Simulation summary

an O vacancy with added NH near the interface of nitrided SiO2 on the polar faces of 4H-SiC, 0.9 Å into the amorphous SiO2 from interface 1, the Si face, (0001), of 4H-SiC against nitrided SiO2
functional: HISS
remark: one site in one model; one charge is only metastable; the passivant doesn't stay bonded at the defect; includes a wider rearrangement of the stack; the same calculation in HSE06 missed its lab check
0/-1 CTL referenced to the 4H-SiC VBM: 4.11 eV